MgCdCl2 (space group C2/m) / hybrid DFT (HSE06) (remark: doubtful) / calculated energy band gap: 0.4 eV
BaCaIn2N2 (space group Imma) / DFT-PBEsol / D(E) averaged from about 0.4 eV below to about 0.4 eV above E_F: 0.195 states/eV per atom
IrB (space group Cmcm) / MACE-MPA-0 (machine-learned potential) / ΔE relative to P4/nmm: -7.91 meV per atom
Al5P2As2Sb (space group Imm2) / PET-OMAD-S (machine-learned potential) / K_0: 69 GPa